Simulation summary

compound & system & method & remark & result \\
\hline
a-InGaZnO$_{4}$ obtained at a quenching rate of 3 K ps⁻¹ & O atom (bonded to 2 In and 2 Zn; 3.55 Å from the defect) at interstitial H (charge -1; as H on metal; nearest metals Zn at 1.8 Å, In at 2.0 Å, Zn at 2.1 Å, Ga at 3.1 Å and Ga at 3.4 Å) & HSE06 on r2SCAN geometries & such values missed their lab check; a learned potential made the glass; usually not the lowest form at this charge; includes a lasting rearrangement of the glass & quadrupole coupling C_Q of ¹⁷O -1.67 MHz \\
cyclo[C(CH(CH$_{3}$)$_{2}$)CH$_{2}$CH$_{2}$CH(CH$_{3}$)CH$_{2}$CH$_{2}$](ads) on Ru(10-11) & - & rev-vdW-DF2 & - & net Bader charge on the adsorbate -0.06 e; work function change on adsorption (one adsorbate per 1.59 nm²) -0.96 eV; highest harmonic wavenumber of the adsorbate 3011 cm-1 \\
dried amorphous SiO$_{2}$ substrate with exposed, strained silicon sites and 1.4 × 10¹⁴ free OH groups per cm² & Si atom (bonded to O and 3 C) of intact adsorbed SiMe3(OEt), surface concentration Γ = 0.69 nm⁻² & PBEsol ΔSCF on r2SCAN+rVV10 geometries & not checked against measurements; one small patch, and a learned potential made the glass; the surface is metastable, as it has a lower form & core-level Si 2p3/2 binding-energy shift (relative to Si bonded to O and 3 C in gaseous SiMe3(OEt)) 1.23 eV \\
a-HfO$_{2}$ with an OH site density of 6.7 sites/nm² & reaction O-H* + Ru(dmpd)2 → O-Ru(dmpd)* + Hdmpd (Ru(dmpd)2 = bis(2,4-dimethylpentadienyl)ruthenium), slab cell with a surface area of 1.19 nm² & optB88-vdW//r2SCAN+rVV10 & not checked against measurements; one patch of a glass that a learned potential made & reaction energy (from the separated reactants to the adsorbed products) -0.67 eV; reaction energy (from the separated reactants to the separated products) 0.16 eV; desorption energy of the gaseous product 0.83 eV \\